At the one-shot HSE06 on r2SCAN+rVV10 orbitals and geometries level, a free-standing (010) film of 6 cation layers cut from monoclinic (P21/c) ZrO2 (at -1.5% biaxial strain, bare) (remark: not checked against measurements) shows a surface energy per unit area (mean of both faces, relative to the equally strained crystal) of 1.25 J/m², an energy above the unstrained bulk P21/c phase of 354.7 meV per cation and a total energy of the uncleaved crystal at matching strain relative to that of undeformed monoclinic bulk (space group P21/c) of 17.0 meV per cation.

At the HSE06 on r2SCAN+rVV10 geometries level, an M-phase (P21/c) HfO₂ (001) film with 6 layers of metal ions and vacuum on both sides (1 O removed per 26 Å² of each surface, with 2 F added in place of each) (remark: not checked against measurements) shows a surface energy per unit area (mean of both faces, relative to the crystal and free HF and H2O at 0 K) of -0.02 J/m², a formation energy relative to bulk monoclinic P21/c and gas-phase HF and H₂O at 0 K of -4.8 meV per cation, a reaction energy ΔEr of the pristine film with HF, releasing H₂O, per O replaced by 2 F (negative if favourable) of -2.681 eV, an absolute difference in E_vac between the top and bottom surfaces of 0.00 eV and an ionisation energy minus that of the adsorbate-free film (taken from the bulk valence band edge, mean of both sides) of -0.06 eV.

At the r2SCAN+rVV10 level, a substrate-free Hf₀.₅Zr₀.₅O₂ film 5 cation layers thick, cut parallel to the (101) plane of the tetragonal P42/nmc crystal (indices defined for lattice constants 3.6, 3.6, 5.2 Å, hafnium and zirconium occupying alternate planes, double-sided adsorption with 4 H₂O per side in a 45 Å² cell) (remark: this method missed its lab check; it may have no barrier to the lower form; only metastable) shows a surface energy per unit area (mean of both faces, relative to the crystal and free H2O at 0 K) of -0.29 J/m² and an integral adsorption energy per H₂O, starting from the uncovered film (negative for exothermic uptake) of -1.264 eV.

At the LDA on r2SCAN+rVV10 geometries level, the 6-cation-layer rutile (P42/mnm) TiO₂(101) slab in vacuum (cell: 2×1, cell area: 50 Å², HCl uptake: 2 per face per cell) (remark: not checked against measurements) shows a surface energy per unit area (mean of both faces, relative to the crystal and free HCl at 0 K) of 0.17 J/m² and an integral adsorption energy per HCl, starting from the uncovered film (negative for exothermic uptake) of -1.866 eV.